{"formula": "Al atom inserted into amorphous MgAl2O4", "case": "charge +3, mean over cells", "xc": "RPA on r²SCAN's orbitals", "remark": "not checked against measurements; a learned potential made the glass; a lower path may be missing; from 1 of 2 cells", "correction to the r2SCAN migration barrier, 10 Å from the minimum-energy site [eV]": 0.01}
{"formula": "W atom inserted into amorphous TiO2", "case": "charge +6, mean over cells", "xc": "RPA on r²SCAN's orbitals", "remark": "not checked against measurements; a learned potential made the glass; a saddle is unconfirmed; a lower path may be missing; from 1 of 3 cells", "correction to the r2SCAN migration barrier, 10 Å from the minimum-energy site [eV]": -0.07}
{"formula": "Si-rich a-SiN:H (13% H) containing one added Ag atom", "case": "charge +1, mean over cells", "xc": "RPA on r²SCAN's orbitals", "remark": "not checked against measurements; the glass is a bond-switching model; a lower path may be missing; from 1 of 2 cells", "correction to the r2SCAN migration barrier, 10 Å from the minimum-energy site [eV]": -0.02}